According to r2SCAN+U, PbMn2OF4 (space group Imm2) has a largest site-resolved magnetic moment of 4.26 Bohr magnetons, a J_s of 0.00 T and an energy of the lowest non-ferromagnetic order relative to the ferromagnetic state of -10 meV per magnetic atom.

According to PBE, CrFeCoB4 (space group #44) has a mass density of 6.48 g cm⁻³, an energy of cohesion of 5.99 eV/atom and a total density of states (TDOS) at E_F of 0.35 per eV per atom.

At the r2SCAN+D4 level, GeSiH6Br2 (space group #7) shows a mass density of 2.54 g cm⁻³.

At the r²SCAN level, CrB-type YCo (space group Cmcm) shows a largest site-resolved magnetic moment of 1.49 Bohr magnetons, a J_s of 0.00 T, an absolute value of the spin polarization at E_F of 0.0 % and an energy of the lowest non-ferromagnetic order relative to the ferromagnetic state of -67 meV per magnetic atom. In the lab, YCo (amorphous) shows a saturation moment per atom of 0.3 μB (film, 4.2 K).

According to r²SCAN, V5W2Re (space group #123) has a shear modulus of elasticity of 60.7 GPa and a tensile modulus of 169 GPa.

According to PBE, TlFeF4 (space group #14) has a magnetic moment per atom of 0.0 μB per atom.

At the PBE level, B3O4Cl (space group #43) shows a computed direct band gap of 5.36 eV.

At the optB86b-vdW level, LuCl2F (space group #71) shows a volume of 24 Å³ per atom.

According to PBE, 2H-CuScO2 (space group P63/mmc) has a mass density of 4.48 g cm⁻³, a ΔE vs. competing phases of -3 meV atom⁻¹ and an energy of cohesion of 5.84 eV/atom.

According to PBE, Li4CuAlS4 (space group #4) has a mass density of 2.48 g cm⁻³, a ΔE vs. competing phases of 17 meV atom⁻¹ and an energy of cohesion of 3.70 eV/atom.

According to r²SCAN, RbLiFe2O4 (space group #182) has a mass density of 3.56 g cm⁻³, a ΔE vs. competing phases of 12 meV atom⁻¹ and an energy of cohesion of 4.72 eV/atom.

According to PBE, LaTaSiO6 (space group #15) has a ΔE_f of -3.1 eV/atom.

According to r2SCAN+rVV10, ThCoGeH2 (space group #187) has a ΔE_f of -0.5 eV/atom.

According to r2SCAN+rVV10, Bi2Th3O7Te2 (space group P-3m1) has a volume of 19 Å³ per atom.

According to PBE, Sr2TaVO6 (space group #12) has a magnetic moment per atom of 0.0 μB per atom.

According to HSE06, LiAgO2 (space group #53) has a computed direct band gap of 2.61 eV, a mass density of 5.28 g cm⁻³ and a ΔE vs. competing phases of 119 meV atom⁻¹.

At the r²SCAN level, CsNaGeF6 (space group #216) shows a ΔE_f of -2.9 eV/atom.

At the r2SCAN+U, with Eu²⁺ and U = 5 eV level, Eu2HF3 (space group #31) shows a lowest empty 4f level in r2SCAN+U of 12.5 eV and a r2SCAN+U energy of the highest occupied 4f state of 1.8 eV.

At the vdW-DF3-opt2 level, HoAu4 (space group #87) shows a ΔE_f of -0.6 eV/atom.

At the r2SCAN+U level, Fe5O4(PO4)2 (space group #2) shows a volume of 11 Å³ per atom.

According to rev-vdW-DF2, ZnF2 (zinc(II) fluoride) (space group #137) has a magnetic moment per atom of 0.0 μB per atom.

At the r2SCAN+rVV10 level, inverse spinel cupric ferrite (space group #74) shows a volume of 11 Å³ per atom.

According to r²SCAN, NaMnP (space group #129) has a magnetic moment per atom of 0.0 μB per atom.

At the HSE06 level, HBO2 (metaboric acid) (space group #36) shows a computed direct band gap of 9.77 eV.